3R-MoSe2, +1.5% uniaxial strain along [1-100]
functional: GFN1-xTB (tight binding)
lowest optical phonon at the zone centre (negative if imaginary): 128.3 cm⁻¹

Rb2 Sn1 Te4 Zn2 (space group C2/m)
functional: DFT (LDA)
formation energy: -0.6 eV/atom

Cd4 La1 Y1 (space group F-43m)
functional: WC
theoretical band gap: 0.0 eV

Cs3 Rb1 S2 (space group P-4m2)
functional: DFT (r2SCAN)
remark: without LO-TO splitting
highest zone-center phonon frequency: 176 cm-1

Al1 In1 N8 Sc6 (space group R3m)
functional: DFT (r2SCAN)
lowest optical phonon at the zone centre (negative if imaginary): 74.71 cm⁻¹
mean lattice thermal conductivity at 300 K: 10.56 W/(m K)
lattice thermal conductivity across the c axis at 300 K: 11.62 W/(m K)
mean lattice thermal conductivity at 300 K with a single isotope of each element: 10.57 W/(m K)

Cu1 Ge2 Pd1 Sr1 (space group I-4m2), at 16 GPa
functional: DFT (r2SCAN)
remark: without LO-TO splitting
highest zone-center phonon frequency: 267 cm-1

K1 Li1 Te1 (space group Pnma)
functional: HISS
theoretical smallest direct gap: 3.709 eV

Mg1 O4 Ru1 (space group Pnc2)
functional: optB88-vdW+U
density of states within about 0.4 eV of the Fermi level: 0.651 states/eV per atom